DFT results

Formula  System  Method  Remark  Arrhenius activation energy E_a,des for desorption of the intact molecule, T = 250 °C [eV]  Decadic logarithm of the molecular desorption rate constant in s⁻¹ at 150 °C  Decadic logarithm of the molecular desorption rate constant in s⁻¹ at 250 °C  Decadic logarithm of the molecular desorption rate constant in s⁻¹ at 350 °C  Decadic logarithm of the molecular desorption rate constant in s⁻¹ at 450 °C
a-Al₂O₃ (7.2 OH/nm²)  trimethylaluminium adsorbed, 1.11 nm² supercell  transition-state theory on HSE06-D3(BJ)//r²SCAN+rVV10  not checked against measurements; includes a surface proton's move; one patch of a glass that a learned potential made; the slab has a lower form  1.79  -2.7  1.4  4.2  6.1
SiOCH model surface of methylated a-SiO₂ (2.8 Si-CH₃/nm², 1.4 OH/nm²)  thiophene adsorbed, 1.45 nm² supercell  transition-state theory on ωB97M-V//r²SCAN+rVV10  not checked against measurements; one patch of a glass that a learned potential made; the slab may have a lower form  0.51  9.7  10.9  11.7  12.2